Computed values

cubic VCoSi (F-43m), (110) facet, film thickness 11.4 Å
functional: PET-OMat-S (machine-learned potential)
surface energy σ: 2.52 J m⁻²

orthorhombic dicalcium cuprate (Ca2CuO3) (Immm), (001) facet, film thickness 18.1 Å
functional: optB88-vdW
surface energy σ: 1.09 J m⁻²

monoclinic SnGeO4 (P2_1/c), (001) facet, film thickness 10.2 Å
functional: DFT-LDA
remark: doubtful: it includes the strain energy of another functional's geometry
surface energy σ: 1.83 J m⁻²

orthorhombic niobia (Nb2O5) (Pmmn), (010) facet, film thickness 6.4 Å
functional: DFT-LDA
surface energy σ: 0.89 J m⁻²

tetragonal ZrCuSi2 (P4/nmm), (100) facet, film thickness 5.5 Å
functional: PET-MAD-S 1.6 (machine-learned potential)
surface energy σ: 2.07 J m⁻²

orthorhombic TaNbAsP (Imm2), (010) facet, film thickness 10.2 Å
functional: PET-MAD-S 1.6 (machine-learned potential)
surface energy σ: 2.60 J m⁻²

covellite CuS (P63/mmc), (0001) surface, 21.6 Å film
functional: PBE+D4
remark: doubtful: it includes the strain energy of another functional's geometry
surface energy σ: 0.93 J m⁻²

body-centered cubic gold, (111) facet, film thickness 3.7 Å
functional: GGA-PBE
remark: doubtful: it includes the strain energy of another functional's geometry
surface energy σ: 1.42 J m⁻²
expt.: Au (fcc, Fm-3m): mean surface energy 1.4 J/m² (solid surface tension)

B19 TiPt (Pmma), (100) facet, film thickness 13.7 Å
functional: PET-OMAD-S (machine-learned potential)
surface energy σ: 1.98 J m⁻²

WC-type vanadium(III) nitride, (11-20) facet, film thickness 6.8 Å
functional: GGA-PBE
remark: doubtful: it includes the strain energy of another functional's geometry
surface energy σ: 3.30 J m⁻²

hexagonal cadmium(II) sulfide (CdS) (P6_3/mmc), (11-20) facet, film thickness 3.8 Å
functional: PET-OMAD-S (machine-learned potential)
surface energy σ: 0.20 J m⁻²

TiW (Cmmm), (010) surface, 11.4 Å film
functional: GGA-PBE
surface energy σ: 2.40 J m⁻²

cubic zinc monoselenide, (110) facet, film thickness 16.2 Å
functional: LDA+U
remark: doubtful: it includes the strain energy of another functional's geometry
surface energy σ: 0.53 J m⁻²
expt.: surface energy 0.6 J/m² ((110) face, fracture energy, fracture experiments)

orthorhombic Mn2CoO3 (Immm), (001) facet, film thickness 13.4 Å
functional: rigid-ion Morse (force field)
surface energy σ: 1.71 J m⁻²

w-boron nitride, (11-20) facet, film thickness 5.1 Å
functional: r²SCAN
surface energy σ: 2.29 J m⁻²

tetragonal sodium zinc antimonide (NaZnSb) (P4/nmm), (100) facet, film thickness 6.6 Å
functional: DFT-LDA
surface energy σ: 0.61 J m⁻²

tetragonal rutile vanadium(IV) oxide, (100) facet, film thickness 11.3 Å
functional: GGA-PBEsol
surface energy σ: 0.70 J m⁻²

hexagonal ThNiIn (P-62m), (10-10) facet, film thickness 6.3 Å
functional: MACE-MPA-0 (machine-learned potential)
surface energy σ: 1.24 J m⁻²

NiAs-type SnCu (P63/mmc), (10-10) surface, 10.7 Å film
functional: PET-OMAD-S (machine-learned potential)
surface energy σ: 0.89 J m⁻²

alpha-Sr2VO4 (I4/mmm), (001) surface, 6.4 Å film
functional: revPBE
surface energy σ: 0.63 J m⁻²

InGaN2 (Pmn21), (100) surface, 10.0 Å film
functional: RPBE
remark: doubtful: it includes the strain energy of another functional's geometry
surface energy σ: 1.14 J m⁻²

tetragonal Pb2SnSe2Te (I4/mmm), (110) facet, film thickness 9.2 Å
functional: DFT-LDA
surface energy σ: 0.36 J m⁻²

hexagonal carborundum (SiC) (P6_3/mmc), (10-10) facet, film thickness 7.4 Å
functional: WC
remark: doubtful: it includes the strain energy of another functional's geometry
surface energy σ: 3.20 J m⁻²
expt.: SiC (hexagonal, P63mc): mean surface energy 3 J/m²

BaAl4 (I4/mmm), (100) surface, 11.4 Å film
functional: r²SCAN
remark: doubtful: it includes the strain energy of another functional's geometry
surface energy σ: 0.83 J m⁻²

tetragonal Mg2SnSiN4 (I-4), (100) facet, film thickness 4.7 Å
functional: PW91
remark: doubtful: it includes the strain energy of another functional's geometry
surface energy σ: 1.55 J m⁻²

hcp indium metal, (0001) facet, film thickness 7.9 Å
functional: PET-OMat-S (machine-learned potential)
surface energy σ: 0.21 J m⁻²
expt.: In (I4/mmm): mean surface energy 0.63 J/m² (generally measured just below melting point)

Si2GeN4 (P21/m), (010) surface, 4.4 Å film
functional: GGA-PBEsol
surface energy σ: 2.74 J m⁻²

Ba2N (R-3m), (11-20) surface, 7.9 Å film
functional: MACE-MPA-0 (machine-learned potential)
surface energy σ: 0.16 J m⁻²

trigonal LiNiSSe (P3m1), (11-20) facet, film thickness 3.5 Å
functional: PBE+rVV10L
remark: doubtful: it includes the strain energy of another functional's geometry
surface energy σ: 0.46 J m⁻²

orthorhombic copper germanium selenide, (100) facet, film thickness 4.0 Å
functional: r²SCAN
remark: doubtful: it includes the strain energy of another functional's geometry
surface energy σ: 0.32 J m⁻²

tetragonal MoCrAl (I4mm), (110) facet, film thickness 10.8 Å
functional: PBE+rVV10L
remark: doubtful: it includes the strain energy of another functional's geometry
surface energy σ: 2.46 J m⁻²

orthorhombic titanium orthosilicate (TiSiO4) (Cmmm), (010) facet, film thickness 15.7 Å
functional: r²SCAN
surface energy σ: 1.29 J m⁻²